Calculated properties

[PBE+D3(BJ)] trigonal VAsH (space group P3m1): calculated density = 5.587 g/cm3, mean distance to the closest neighbouring atom = 2.075 Å, unit-cell parameter a = 2.802 Å, unit-cell parameter c = 16.64 Å, mean distance between the hydrogen site and the 3 closest atoms = 1.824 Å
[GGA-PBEsol] trigonal MgCd3Cu2O6 (space group P3m1): formation energy from the elements = -1.1 eV atom⁻¹
[r2SCAN meta-GGA] tetragonal MoCoCuAl6 (space group I4mm): V/N = 16 Å³ per atom
[DFT-LDA] In4Te2SeS (space group Cm): calculated direct band gap = 0.198 eV